Calculated properties

| Formula | System | Theory | Remark | Result |
|---|---|---|---|---|
| W/o-Hf0.5Zr0.5O2/W stack in short circuit ((001)-oriented Pca2_1 film, (110)-oriented metal) | 8 cation planes thick, ordered alloy, bcc W strained to fit the film, abrupt single-domain model, polarization counted from cubic fluorite, with Sc in place of all the outermost cations and 1/2 O removed for each outermost cation at its top interface, polarized toward the top interface, planes counted from the interface that the polarization points away from | r2SCAN+rVV10 | not checked against measurements; the film became distorted at an interface | out-of-plane polar cation-anion offset in cation plane 2 0.24 Å; out-of-plane polar cation-anion offset in cation plane 3 0.26 Å; out-of-plane polar cation-anion offset in cation plane 4 0.26 Å; out-of-plane polar cation-anion offset in cation plane 5 0.26 Å; out-of-plane polar cation-anion offset in cation plane 6 0.25 Å; out-of-plane polar cation-anion offset in cation plane 7 0.25 Å |
| Ru/o-ZrO2/Ru stack in short circuit ((111)-oriented Pca2_1 film, (0001)-oriented metal) | 6 cation planes thick, hcp Ru strained to fit the film, abrupt single-domain model, polarization counted from cubic fluorite, with 1/2 O removed for each outermost cation at its top interface, polarized away from the top interface, planes counted from the interface that the polarization points away from | r2SCAN+rVV10 | not checked against measurements | out-of-plane polar cation-anion offset in cation plane 2 0.19 Å; out-of-plane polar cation-anion offset in cation plane 3 0.20 Å; out-of-plane polar cation-anion offset in cation plane 4 0.20 Å; out-of-plane polar cation-anion offset in cation plane 5 0.19 Å; out-of-plane polar cation-anion offset in cation plane 6 0.25 Å |
| Mo/o-Hf0.5Zr0.5O2/Mo stack in short circuit ((001)-oriented Pca2_1 film, (110)-oriented metal) | 8 cation planes thick, ordered alloy, bcc Mo strained to fit the film, abrupt single-domain model, polarization counted from cubic fluorite, polarized from bottom to top, with one added H atom between cation planes 1 and 2 from the bottom, one per 79 Å², neutral cell, planes counted from the interface that the polarization points away from | r2SCAN+rVV10 | not checked against measurements | out-of-plane polar cation-anion offset in cation plane 2 0.29 Å; out-of-plane polar cation-anion offset in cation plane 3 0.29 Å; out-of-plane polar cation-anion offset in cation plane 4 0.30 Å; out-of-plane polar cation-anion offset in cation plane 5 0.30 Å; out-of-plane polar cation-anion offset in cation plane 6 0.30 Å; out-of-plane polar cation-anion offset in cation plane 7 0.29 Å |
| polar Pca2_1 Hf0.5Zr0.5O2(001) slab between the Ta faces of two TaN(111) electrodes shorted together | 8 cation planes thick, ordered alloy, rock-salt TaN strained to fit the film, abrupt single-domain model, polarization counted from cubic fluorite, with 1/2 O added for each outermost cation at its top interface, polarized toward the top interface, planes counted from the interface that the polarization points away from | r2SCAN+rVV10 | not checked against measurements; an electrode reconstructed | out-of-plane polar cation-anion offset in cation plane 2 0.28 Å; out-of-plane polar cation-anion offset in cation plane 3 0.29 Å; out-of-plane polar cation-anion offset in cation plane 4 0.29 Å; out-of-plane polar cation-anion offset in cation plane 5 0.29 Å; out-of-plane polar cation-anion offset in cation plane 6 0.29 Å; out-of-plane polar cation-anion offset in cation plane 7 0.29 Å |
| W/o-ZrO2/W stack in short circuit ((001)-oriented Pca2_1 film, (110)-oriented metal) | 8 cation planes thick, bcc W strained to fit the film, abrupt single-domain model, polarization counted from cubic fluorite, with 1 O added for each outermost cation at its top interface, polarized toward the top interface, planes counted from the interface that the polarization points away from | r2SCAN+rVV10 | not checked against measurements | out-of-plane polar cation-anion offset in cation plane 2 0.25 Å; out-of-plane polar cation-anion offset in cation plane 3 0.27 Å; out-of-plane polar cation-anion offset in cation plane 4 0.27 Å; out-of-plane polar cation-anion offset in cation plane 5 0.27 Å; out-of-plane polar cation-anion offset in cation plane 6 0.27 Å; out-of-plane polar cation-anion offset in cation plane 7 0.26 Å |